Simulation summary

Within r2SCAN+rVV10, Ga2GeTe (I-42d, tetragonal) is found to have a shear modulus of elasticity of 34 GPa and an E of 84 GPa.
CdBiBa2O6 (R-3, rhombohedral) was studied in r2SCAN+rVV10, where its unscreened plasma frequency along a equals 2.54 eV, its plasma frequency ωp along b equals 2.54 eV, its intraband plasma frequency for c-axis polarisation equals 2.75 eV and its max. eigenvalue of the ωp tensor equals 2.75 eV.
Within Boltzmann equation in PET-OMat, on a structure that the potential relaxed and DFT didn't, Ni2GeO4 (Fd-3m, cubic) (temperature: 300) is found to have an average κL at 300 K (MLIP, BTE) of 28.69 W m-1 K-1, a largest eigenvalue of the κl tensor at 300 K (MLIP + BTE) of 28.69 W m-1 K-1, a lattice contribution to the thermal conductivity at 300 K, minimized over direction (Boltzmann equation, ML interatomic potential) of 28.69 W m-1 K-1, a lattice thermal conductivity anisotropy ratio κ_max/κ_min at 300 K (BTE, machine-learned potential) of 1.00, a direction-averaged LTC in the isotopically pure limit at 300 K (MLP-based phonon BTE) of 29.57 W m-1 K-1 and a mean relative phonon linewidth at 300 K (BTE, machine-learning potential) of 1.08 %.
Within Meep, on r2SCAN, Al4IrBaSi2 (P4/mmm, tetragonal) is found to have an image contrast of the mask's dense lines of 92.5 % and a best focus (BF) difference between two pitches on the photomask of 11.1 nm.